We ran r²SCAN on Ni2RuRe3O12 [Cmmm] and found that its elastic shear modulus is 96 GPa and its modulus of elasticity in tension is 249 GPa.

We ran r2SCAN+rVV10 on the (21-30) surface of CaAl3 [P63/mmc] (remark: perhaps lowered by a distortion) and found that its surface energy per unit area is 0.9 J m⁻².

We ran HSE06 on Ge2Si17 [R3] and found that its mean atomic volume is 20 Å3/atom.

We ran G0W0@r2SCAN (with r2SCAN's spin-orbit coupling added) on AuInO2F2 [P2/m] and found that its computed smallest direct gap from G0W0 with spin-orbit coupling is 3.61 eV and its computed G₀W₀+SOC gap difference Eg(direct) − Eg(fundamental) is 0.26 eV.

When trigonal Ba3Cu4P2 [P-3m1] is calculated with vdW-DF-cx, the computed energy band gap is 0.0 eV.

We ran r2SCAN+U+rVV10 on trigonal Mn(SeO3)(SeO4) [P-3] and found that its ρ is 4.22 g/cm^3 and its ΔE vs. competing phases is 83 meV/atom.

When monoclinic Zn3HfZr5N9 [Cm] is calculated with r²SCAN, the mean atomic volume is 12 Å3/atom.

We ran r²SCAN on hexagonal Lu4Te5 [P63/mmc] and found that its enthalpy of formation is -1.4 eV per atom.